According to SevenNet-0 (machine-learned potential), a neutral In-on-Sc antisite defect in ScInN<sub>2</sub> in P-4m2 (32-atom cell, from the pure elements) has a defect formation enthalpy ΔH<sub>f</sub> of 3.6 eV.